With harmonic transition-state theory on r2SCAN+rVV10//rev-vdW-DF2, we obtain for the formation of SiH3SiH2* and HCl* from Si2H6* and Cl* on Si-terminated MoSi2(10-11) (hexagonal phase) (remark: the same calculation in rev-vdW-DF2 missed its lab check on barriers; a bond is so stretched that an adsorbate may be little more than its pieces) a log10 of the backward rate constant in s⁻¹ (300 °C, per site at unit coverages) of 0.5.
Calculations on the reaction Ti(CH3CH(CH2)CH3)Br3* → TiBr3* + CH3CH(CH2)CH3* on Al-terminated γ-TiAl(110) with harmonic transition-state theory on r2SCAN+rVV10//rev-vdW-DF2 (remark: the same calculation in rev-vdW-DF2 missed its lab check on barriers; the energy of spin polarization is rev-vdW-DF2's; the slab's lower magnetic state isn't used) yield a log10 of the backward rate constant in s⁻¹ (300 °C, per site at unit coverages) of 10.2.
Calculations on Si3H8* → SiH3SiH2* + SiH3* on Co/Si-terminated CoSi(100) with harmonic transition-state theory on r2SCAN+rVV10//rev-vdW-DF2 (remark: the same calculation in rev-vdW-DF2 missed its lab check on barriers; it probably has a faster way to split; the slab's lower magnetic state isn't used) yield a log10 of the backward rate constant in s⁻¹ (300 °C, per site at unit coverages) of 5.2 and a log10 of the reaction probability per collision from the gas (300 °C) of 0.0.
With harmonic transition-state theory on RPBE//rev-vdW-DF2, we obtain for H2O* dissociation to OH* + H* on O/Ru(0001) with 11.8 O atoms/nm² (periodic surface cell of 1.02 square nanometres) a log10 of the backward rate constant in s⁻¹ (300 °C, per site at unit coverages) of 9.9 and a log10 of the reaction probability per collision from the gas (300 °C, if the layer doesn't block it) of -10.5.
Calculations on the reaction Ru(acac)3* → Ru(CH3C(O)CC(CH3)O)(acac)2* + H* on Al-terminated RuAl(100) (acac: acetylacetonate) with harmonic transition-state theory on r2SCAN+rVV10//rev-vdW-DF2 (remark: the same calculation in rev-vdW-DF2 missed its lab check on barriers; close to its periodic image, so may depend on the cell's size; a much lower path may exist) yield a log10 of the backward rate constant in s⁻¹ (300 °C, per site at unit coverages) of -27.7.
Calculations on the NH3 + O → NH2 + OH reaction with all species adsorbed on Mo(321) with harmonic transition-state theory on RPBE//rev-vdW-DF2 yield a log10 of the backward rate constant in s⁻¹ (300 °C, per site at unit coverages) of 3.2.
Calculations on the reaction TiCpCl* → TiCl* + (Cp)* on Si-terminated C54-TiSi2(111) with harmonic transition-state theory on optB88-vdW//rev-vdW-DF2 (remark: the same calculation in rev-vdW-DF2 missed its lab check on barriers; the surface itself rearranges; the saddle is mainly another motion than the bond's breaking) yield a log10 of the backward rate constant in s⁻¹ (300 °C, per site at unit coverages) of 7.2.
Calculations on the reaction SiCl3OC(CH3)(CHC(CH3)(O))* → acac* + SiCl3* on Ni/Si-terminated NiSi(111) (acac: acetylacetonate) with harmonic transition-state theory on optB88-vdW//rev-vdW-DF2 (remark: the same calculation in rev-vdW-DF2 missed its lab check on barriers; only an estimate, as no saddle converged) yield a log10 of the backward rate constant in s⁻¹ (300 °C, per site at unit coverages) of -4.3 and a log10 of the reaction probability per collision from the gas (300 °C) of 0.0.
With harmonic transition-state theory on rev-vdW-DF2, we obtain for the reaction HCl* → Cl* + H* on Rh(111) (remark: this method missed its lab check on barriers; no saddle was found on the path) a log10 of the backward rate constant in s⁻¹ (300 °C, per site at unit coverages) of 1.6 and a log10 of the reaction probability per collision from the gas (300 °C) of 0.0.
Calculations on the reaction N2* → 2 N* on Sc/Si-terminated ScSi(010) (axes c < a < b) with harmonic transition-state theory on r2SCAN+rVV10//rev-vdW-DF2 (remark: the same calculation in rev-vdW-DF2 missed its lab check on barriers; a lower minimum than the products' lies just after the saddle; an earlier saddle may be higher; no saddle was found on the path) yield a log10 of the backward rate constant in s⁻¹ (300 °C, per site at unit coverages) of 3.6.
Calculations on the reaction N(CH3)2* + NH3* → HN(CH3)2* + NH2* on Mo/N-terminated β-Mo2N(001) with harmonic transition-state theory on RPBE//rev-vdW-DF2 yield a log10 of the backward rate constant in s⁻¹ (300 °C, per site at unit coverages) of 11.4.
Calculations on *AlClI2 → *AlI2 + *Cl on the Al/Co-terminated CoAl(110) facet with harmonic transition-state theory on optB88-vdW//rev-vdW-DF2 (remark: the same calculation in rev-vdW-DF2 missed its lab check on barriers; a bond is so stretched that an adsorbate may be little more than its pieces) yield a log10 of the backward rate constant in s⁻¹ (300 °C, per site at unit coverages) of 6.4.
With harmonic transition-state theory on rev-vdW-DF2, we obtain for I atom transfer from adsorbed SiHI3 to the Si-terminated TaSi2(10-12) surface, leaving SiHI2* (remark: this method missed its lab check on barriers; the surface itself rearranges) a log10 of the backward rate constant in s⁻¹ (300 °C, per site at unit coverages) of -2.5.
With harmonic transition-state theory on r2SCAN+rVV10//rev-vdW-DF2, we obtain for the splitting of SiH3SiHSiH3* into SiH3SiH* and SiH3* on the silicon-terminated (021) face of ZrSi2 (c the shortest axis, b the longest) (remark: the same calculation in rev-vdW-DF2 missed its lab check on barriers; a bond is so stretched that an adsorbate may be little more than its pieces; an earlier saddle may be higher) a log10 of the backward rate constant in s⁻¹ (300 °C, per site at unit coverages) of 1.4.
With harmonic transition-state theory on optB88-vdW//rev-vdW-DF2, we obtain for the surface reaction WCl5(ads) + AlH3Cl(ads) → WHCl5(ads) + AlH2Cl(ads) on W(110) (remark: the same calculation in rev-vdW-DF2 missed its lab check on barriers; a pose with a barely broken bond is lower; the barrier may be far too high, as the path may not begin at the reactant's lowest pose; only an estimate, as no saddle converged) a log10 of the backward rate constant in s⁻¹ (300 °C, per site at unit coverages) of 7.0.
Calculations on the elementary step CH3C(CH2)CH3* → CH3C(CH2)CH2* + H* on the Ru/Si-terminated (110) surface of RuSi in the CsCl structure type with harmonic transition-state theory on RPBE//rev-vdW-DF2 yield a log10 of the backward rate constant in s⁻¹ (300 °C, per site at unit coverages) of 6.3 and a log10 of the reaction probability per collision from the gas (300 °C) of -15.3.
With harmonic transition-state theory on r2SCAN+rVV10//rev-vdW-DF2, we obtain for the reaction NbCp(CO)3* → NbCp(CO)2* + CO* on Si-terminated NbSi2(10-12) (remark: the same calculation in rev-vdW-DF2 missed its lab check on barriers; the barrier may be too low, as DFT didn't follow the whole path; the barrier may be far too high, as the path may not begin at the reactant's lowest pose; an earlier saddle may be higher) a log10 of the backward rate constant in s⁻¹ (300 °C, per site at unit coverages) of 3.2.
With harmonic transition-state theory on optB88-vdW//rev-vdW-DF2, we obtain for the surface reaction Ta(C2H5)Br4* + H* → TaBr4* + C2H6* on the Al-terminated Al3Ta(110) surface (remark: the same calculation in rev-vdW-DF2 missed its lab check on barriers) a log10 of the backward rate constant in s⁻¹ (300 °C, per site at unit coverages) of -5.0.
With harmonic transition-state theory on optB88-vdW//rev-vdW-DF2, we obtain for the HCOOH + F → HCOO + HF reaction with all species adsorbed on Ir(111) (remark: the same calculation in rev-vdW-DF2 missed its lab check on barriers) a log10 of the backward rate constant in s⁻¹ (300 °C, per site at unit coverages) of 7.3.
Calculations on the elementary step *BO → *B + *O on the Al/Sc-terminated (111) surface of Al3Sc with harmonic transition-state theory on RPBE//rev-vdW-DF2 (remark: the surface itself rearranges; an adsorbed atom has sunk below the surface; the saddle has no imaginary mode on a rigid slab) yield a log10 of the backward rate constant in s⁻¹ (300 °C, per site at unit coverages) of 0.9.
Calculations on the reaction CuCl* + H* → Cu* + HCl* on Al-terminated θ-CuAl2(001) with harmonic transition-state theory on optB88-vdW//rev-vdW-DF2 (remark: the same calculation in rev-vdW-DF2 missed its lab check on barriers; the surface itself rearranges) yield a log10 of the backward rate constant in s⁻¹ (300 °C, per site at unit coverages) of 11.6.